At the PBE+D3(BJ) level, ordered SnReS3.5Se0.5 in P3m1 (-1% biaxial strain in the (0001) plane) shows a lattice constant a of 3.402 Å, a lattice constant c of 23.56 Å, a density of 6.421 g/cm³, a mean distance to the nearest neighbour of 2.495 Å, a shortest distance from Se to its first shell of neighbours of 2.524 Å and a longest distance from Se to its first shell of neighbours of 2.524 Å.